Calculated properties

## tin monotelluride (P6₃/mmc)
r²SCAN+rVV10 results
absorption cross section per particle volume (C_abs/V) for a small sphere immersed in water, 400 to 700 nm: 8.0 μm²/μm³
absorption cross section per particle volume (C_abs/V) for a small sphere immersed in water, 700 to 1350 nm: 1.5 μm²/μm³